Simulation summary

According to PET-OMat-S (machine-learned potential), CaFe2S4 (#141) (under an applied pressure of 9 GPa) has a cell volume per atom of 15.7 Å3/atom. At the SevenNet-0 (machine-learned potential) level, Mg6Se5Te (P3m1) shows a lowest zone-center optical phonon frequency (negative if imaginary) of 29.57 cm⁻¹. According to PBE, TaNb2P3 (#8) (ordering with Cm symmetry, 42% of pairs unlike) (remark: doubtful: it includes the strain energy of another functional's geometry) has a formation enthalpy of -1.01 eV atom⁻¹. At the PBEsol level, ordered Hf0.25Zr0.75O2 (#25) ((100)-plane biaxial strain: +2%, cell clamped out of plane) (remark: doubtful) shows a hole conductivity effective mass (directional harmonic mean) of 1.242 m0. At the HSE06 level, Sc5GaN6 (#187) shows a computed direct gap E_g,dir of 2.643 eV. At the PET-MAD-S 1.6 (machine-learned potential) level, Y2Ga5N7 (#166) (remark: without LO-TO splitting) shows an ω_max(Γ) of 676 cm⁻¹. At the PBE level, La4PbSb2 (#122) (+2.4% biaxial strain parallel to (001)) shows a strain energy E_s of 10.97 meV atom⁻¹ and a mean in-plane stress σ_∥ (positive = tensile) of 2.005 GPa. At the r²SCAN level, Sc2InAlN4 (#47) (remark: doubtful: it includes the strain energy of another functional's geometry) shows a formation enthalpy of -1.31 eV atom⁻¹.